HSE (33% exact exchange) gives (Mg, Ge)-codoped GaN (10^17.2 and 10^16.75 cm⁻³, respectively) grown at 600 °C with anion share 1 under a hydrogen partial pressure of 10^0 bar and post-annealed at 600 °C (remark: hydrogen from H2 or its compound with the anion, whichever gives it the lower chemical potential) an acceptor binding energy of 0.461 eV.
HSE (33% exact exchange) with PBEsol spin-orbit shift gives AlSb–AlAs alloy (11% AlAs) doped with Mg to 10^18.5 cm⁻³ and grown at 900 °C at anion share 0.7 an acceptor binding energy of 0.0360 eV.
VASP (PBEsol with hybrid band edges) predicts that cubic-phase BN containing 10^18.95 Be atoms/cm³ after growth at 1700 °C with anion share 1 has an acceptor binding energy of 0.378 eV.
HSE (33% exact exchange) with charged-cell correction gives GaAs, doped with 10^20.21 cm⁻³ Zn, grown at 1000 °C with anion share 0.73 and 10^−1 bar of hydrogen, annealed at 475 °C an acceptor binding energy of 0.0236 eV.
HSE (33% exact exchange) gives magnesium-doped AlN with a dopant concentration of 10^16 cm⁻³, grown at 1400 °C with anion share 0.77 and a hydrogen partial pressure of 10^−6.5 bar (remark: hydrogen from H2 or its compound with the anion, whichever gives it the lower chemical potential) an acceptor binding energy of 0.908 eV.
VASP (PBEsol with hybrid band edges) predicts that gallium-doped SnO₂ with a dopant concentration of 10^18 cm⁻³, grown at 700 °C with anion share 0.9 and a hydrogen partial pressure of 10^0 bar (remark: hydrogen from H2 or its compound with the anion, whichever gives it the lower chemical potential) has an acceptor binding energy of 0.708 eV.
HSE (25% exact exchange in Si, 33% in Ge) gives silicon containing 10^20 gallium atoms per cm³, grown in a 10^−2 bar hydrogen atmosphere at 1200 °C and then heat-treated at 375 °C an acceptor binding energy of 0.0513 eV.
HSE (33% exact exchange) with Kumagai-Oba correction predicts that ZnTe containing 10^18.02 Cu atoms/cm³, grown at 550 °C and anion richness 1 (0 = anion-poor, 1 = anion-rich) has an acceptor binding energy of 0.0978 eV.
VASP (PBEsol with hybrid band edges) gives aluminum-doped GeO₂ with a dopant concentration of 10^15.1 cm⁻³, annealed at 1100 °C after growth at 1100 °C, an anion share of 0.9 and a hydrogen partial pressure of 10^−0.5 bar (remark: hydrogen from H2 or its compound with the anion, whichever gives it the lower chemical potential) an acceptor binding energy of 0.313 eV.
VASP (PBEsol) predicts that Cu2O, doped with 10^19.6 cm⁻³ Na, grown at 600 °C with anion share 1 and 10^−0.5 bar of hydrogen, annealed at 550 °C (remark: hydrogen from H2 or its compound with the anion, whichever gives it the lower chemical potential) has an acceptor binding energy of 0.145 eV.
HSE (33% exact exchange) with PBEsol spin-orbit shift gives GaAs with 40% AlAs, doped with 10^19 cm⁻³ Be, grown at 900 °C with anion share 0.7 an acceptor binding energy of 0.0370 eV.
Our DFT code (r²SCAN) predicts that cadmium-doped CuGaSe₂ with a dopant concentration of 10^20.2 cm⁻³, annealed at 600 °C after growth at 950 °C, an anion share of 1, a copper share of 1 and a hydrogen partial pressure of 10^0 bar has an acceptor binding energy of 0.0408 eV.